Calculated properties

Calculations on an In atom (bonded to 4 O and 1 H; to 6 O without the defect; 1.92 Å from the defect) at interstitial H (charge -1; as H on metal; nearest metals In at 1.9 Å, In at 1.9 Å, In at 2.5 Å, In at 3.1 Å and In at 3.4 Å) in non-crystalline In-Zn oxide of metal composition In:Zn = 2:1 with LAK on r2SCAN geometries (remark: such values missed their lab check, which had only other elements; a learned potential made the glass; the structure isn't a minimum in HSE06; usually not the lowest form at this charge; includes a lasting rearrangement of the glass) yield a ¹¹⁵In NMR quadrupolar coupling parameter C_Q of 219 MHz. With r2SCAN with semicore states, we obtain for an In atom (bonded to 5 O at 2.01 to 2.17 Å) in non-crystalline In-Ga oxide of metal composition In:Ga = 1:1 (melt-quench model no. 7, without defects) (remark: such values missed their lab check, which had only other elements; a learned potential made the glass) a ¹¹⁵In NMR quadrupolar coupling parameter C_Q of -183 MHz. Calculations on an In atom (bonded to 5 O; 2.55 Å from the defect) at an O vacancy holding one H (charge +1; as H on metal; the missing O was bonded to 1 In and 2 Ga; nearest metals Ga at 1.7 Å, Ga at 2.1 Å, In at 2.5 Å, Ga at 3.0 Å and Zn at 3.6 Å) in amorphous phase of In-Ga-Zn-O with 3:2:1 cation stoichiometry with r²SCAN (remark: such values missed their lab check, which had only other elements; a learned potential made the glass) yield a ¹¹⁵In NMR quadrupolar coupling parameter C_Q of 134 MHz and an asymmetry parameter of the nuclear quadrupole interaction of 0.72. With HSE06 on r2SCAN geometries, we obtain for an In atom (bonded to 5 O; 3.33 Å from the defect) at an O vacancy (charge +2; the missing O was bonded to 3 In; nearest metals In at 2.3 Å, In at 2.6 Å, Ga at 2.9 Å, In at 3.3 Å and Ga at 3.4 Å) in non-crystalline In-Ga oxide of metal composition In:Ga = 2:1 (remark: such values missed their lab check, which had only other elements; a learned potential made the glass) a ¹¹⁵In NMR quadrupolar coupling parameter C_Q of 259 MHz. With r²SCAN, we obtain for an In atom (with a share of the trapped electrons; neighbours O at 2.13, 2.17 and 2.25 Å; nearest metal In at 2.95 Å; 1.88 Å from the defect) at an O vacancy with one H 3.5 Å away (charge -1; as H on metal; the missing O was bonded to 3 In and 1 Zn; the metals nearest to the vacant site are In at 1.9 Å, In at 2.2 Å, In at 2.2 Å, In at 2.4 Å and Zn at 2.9 Å) in amorphous phase of In-Ga-Zn-O with 4:2:3 cation stoichiometry (remark: such values missed their lab check, which had only other elements; a learned potential made the glass; it may ionize in a larger cell; metals trap two of the electrons, and in HSE06 such forms are almost never as stable as charge +1) a ¹¹⁵In NMR quadrupolar coupling parameter C_Q of -220 MHz and an asymmetry parameter of the nuclear quadrupole interaction of 0.63. Calculations on an In atom (bonded to 6 O; 2.67 Å from the defect) at interstitial H (charge -1; as a hydroxyl; nearest metals Ga at 2.5 Å, In at 2.7 Å, Ga at 2.7 Å, In at 2.9 Å and Ga at 3.1 Å) in amorphous phase of In-Ga-Zn-O with 3:1:1 cation stoichiometry with r²SCAN (remark: such values missed their lab check, which had only other elements; a learned potential made the glass; it may ionize in a larger cell; metals trap two of the electrons, and in HSE06 such forms are almost never as stable as charge +1; includes a lasting rearrangement of the glass) yield a ¹¹⁵In NMR quadrupolar coupling parameter C_Q of 154 MHz and an asymmetry parameter of the nuclear quadrupole interaction of 0.06. Calculations on an In atom (bonded to 4 O and 1 H; to 5 O without the defect; 1.83 Å from the defect) at an O vacancy with one H 2.9 Å away (charge -1; as H on metal; the missing O was bonded to 3 In and 1 Zn; the metals nearest to the vacant site are In at 1.9 Å, In at 2.1 Å, Zn at 2.2 Å, In at 2.2 Å and In at 3.6 Å) in amorphous In-Ga-Zn oxide (In:Ga:Zn = 4:1:1) with HSE06 on r2SCAN geometries (remark: such values missed their lab check, which had only other elements; a learned potential made the glass; it may ionize in a larger cell; metals trap two of the electrons, and in HSE06 such forms are almost never as stable as charge +1) yield a ¹¹⁵In NMR quadrupolar coupling parameter C_Q of -334 MHz. Calculations on an In atom (bonded to 6 O at 2.10 to 2.50 Å) in amorphous phase of In-Ga-Zn-O with 1:4:1 cation stoichiometry (melt-quench model no. 8, without defects) with LAK on r2SCAN geometries (remark: such values missed their lab check, which had only other elements; a learned potential made the glass) yield a ¹¹⁵In NMR quadrupolar coupling parameter C_Q of -186 MHz. With r²SCAN, we obtain for an In atom (bonded to 6 O; 3.91 Å from the defect) at interstitial H (charge -1; as H on metal; nearest metals In at 2.0 Å, In at 2.1 Å, In at 2.4 Å, In at 2.8 Å and In at 3.3 Å) in In$_2$O$_3$ in the amorphous state (remark: such values missed their lab check, which had only other elements; a learned potential made the glass; usually not the lowest form at this charge) a ¹¹⁵In NMR quadrupolar coupling parameter C_Q of 191 MHz and an asymmetry parameter of the nuclear quadrupole interaction of 0.43. Calculations on an In atom (bonded to 5 O; 3.93 Å from the defect) at interstitial H (charge -1; as a hydroxyl; nearest metals In at 2.5 Å, In at 2.6 Å, In at 2.8 Å, In at 3.0 Å and In at 3.3 Å) in non-crystalline In-Ga oxide of metal composition In:Ga = 3:1 with r²SCAN (remark: such values missed their lab check, which had only other elements; a learned potential made the glass; it may ionize in a larger cell; metals trap two of the electrons, and in HSE06 such forms are almost never as stable as charge +1) yield a ¹¹⁵In NMR quadrupolar coupling parameter C_Q of -150 MHz and an asymmetry parameter of the nuclear quadrupole interaction of 0.85. With LAK on r2SCAN geometries, we obtain for an In atom (bonded to 6 O; 3.80 Å from the defect) at an O vacancy (charge 0; the missing O was bonded to 2 In and 2 Zn; nearest metals In at 1.7 Å, In at 2.0 Å, Zn at 2.1 Å, Zn at 2.5 Å and In at 3.6 Å) in non-crystalline In-Zn oxide of metal composition In:Zn = 1:1 (remark: such values missed their lab check, which had only other elements; a learned potential made the glass) a ¹¹⁵In NMR quadrupolar coupling parameter C_Q of -188 MHz. Calculations on an In atom (bonded to 5 O; to 6 O without the defect; 2.17 Å from the defect) at an O vacancy with one H 2.3 Å away (charge -1; as H on metal; the missing O was bonded to 2 In and 1 Ga; the metals nearest to the vacant site are Ga at 1.4 Å, In at 1.8 Å, In at 2.2 Å, Ga at 3.3 Å and Zn at 3.5 Å) in a-InGaZnO$_4$ (cooling rate 3 K/ps) with r²SCAN (remark: such values missed their lab check, which had only other elements; a learned potential made the glass; metals trap two of the electrons, and in HSE06 such forms are almost never as stable as charge +1) yield a ¹¹⁵In NMR quadrupolar coupling parameter C_Q of -269 MHz and an asymmetry parameter of the nuclear quadrupole interaction of 0.76.